First-principles data

Formula	Space group	System	Theory	Result
Li3La2(BO3)3	P21/c	-	HSE06 hybrid DFT	theoretical E_gap 6.70 eV
Ag3In2	P-3m1	(10-10) facet	r2SCAN meta-GGA	surface energy σ 0.78 J m-2